Simulation summary

r²SCAN run on low-density amorphous InGaZnO₄ (5.53 g/cm³), 24 In atoms, sample 1, generated by quenching, no defect introduced (remark: not checked against measurements; a learned potential made the glass) finished: mean In 1s core-level binding-energy shift in the initial-state approximation for the 11 sites bonded to 5 O, with respect to the mean of all In sites = 0.04 eV, mean In 1s core-level binding-energy shift in the initial-state approximation for the 13 sites bonded to 6 O, with respect to the mean of all In sites = -0.03 eV